{"formula": "strontium orthogermanate", "sg": "P21/c", "case": "indium incorporated on the germanium sublattice, 1-in-4 replacement", "xc": "PBEsol", "remark": "doubtful", "calculated maximum bandgap in the neighbourhood of the Fermi energy [eV]": 2.423}
{"formula": "Si5CGe4", "sg": "I-4", "xc": "LAK", "calculated maximum bandgap in the neighbourhood of the Fermi energy [eV]": 1.182, "calculated energy gap between occupied and unoccupied states [eV]": 1.182}
{"formula": "Ge2Bi2Te5", "sg": "R3m", "case": "indium incorporated on the germanium sublattice (site 2 of 2), 1-in-8 replacement", "xc": "HSE06", "calculated maximum bandgap in the neighbourhood of the Fermi energy [eV]": 0.320, "calculated energy gap between occupied and unoccupied states [eV]": 0.017, "M_tot per cell [μB]": 1, "maximum site-projected spin moment [μB]": 0.111}
{"formula": "BaCaZnP2", "sg": "Cmc21", "xc": "SCAN+rVV10", "calculated maximum bandgap in the neighbourhood of the Fermi energy [eV]": 0.894, "calculated energy gap between occupied and unoccupied states [eV]": 0.894}
{"formula": "Ba2AuO2Cl", "sg": "R-3m", "case": "I substituting for Cl, 1 in 7", "xc": "PBEsol", "calculated maximum bandgap in the neighbourhood of the Fermi energy [eV]": 2.223, "calculated energy gap between occupied and unoccupied states [eV]": 2.223}
{"formula": "SiO2", "sg": "C2", "case": "V substituting for Si (site 4 of 4), 5% V", "xc": "TM", "calculated maximum bandgap in the neighbourhood of the Fermi energy [eV]": 2.930, "calculated energy gap between occupied and unoccupied states [eV]": 0.711, "expt.": "undoped SiO2 (phase not stated): band gap 8.8 eV"}
{"formula": "Sc3InAl4N8", "sg": "Cm", "case": "neutral scandium vacancy (site 1 of 3), calculated in a cell of 32 atoms", "xc": "r²SCAN", "calculated maximum bandgap in the neighbourhood of the Fermi energy [eV]": 1.956, "calculated energy gap between occupied and unoccupied states [eV]": 0.000}
{"formula": "Mn2Cr3AlSe8", "sg": "R-3m", "case": "neutral manganese vacancy, calculated in a cell of 28 atoms", "xc": "rSCAN", "calculated maximum bandgap in the neighbourhood of the Fermi energy [eV]": 0.564, "calculated energy gap between occupied and unoccupied states [eV]": 0.000}
{"formula": "ZnIn2SSe3", "sg": "P1", "case": "iodine incorporated on the selenium sublattice (site 2 of 3), 1-in-15 replacement", "xc": "r²SCAN+rVV10", "calculated maximum bandgap in the neighbourhood of the Fermi energy [eV]": 1.497, "calculated energy gap between occupied and unoccupied states [eV]": 0.000}
{"formula": "Na4RuH6", "sg": "R-3c", "case": "Rh substituting for Ru, 1 in 4", "xc": "HSE06", "calculated maximum bandgap in the neighbourhood of the Fermi energy [eV]": 2.761, "calculated energy gap between occupied and unoccupied states [eV]": 0.000}
{"formula": "Cd4Zn4Se7Te", "sg": "Pm", "case": "aluminum incorporated on the zinc sublattice (site 4 of 4), 1-in-8 replacement", "xc": "r²SCAN+D4", "calculated maximum bandgap in the neighbourhood of the Fermi energy [eV]": 0.934, "calculated energy gap between occupied and unoccupied states [eV]": 0.000}
{"formula": "VP2O7", "sg": "P1", "case": "neutral oxygen vacancy (site 2 of 4), calculated in a cell of 40 atoms", "xc": "RS-DDH", "calculated maximum bandgap in the neighbourhood of the Fermi energy [eV]": 5.558, "calculated energy gap between occupied and unoccupied states [eV]": 5.558, "M_tot per cell [μB]": 4, "maximum site-projected spin moment [μB]": 0.795}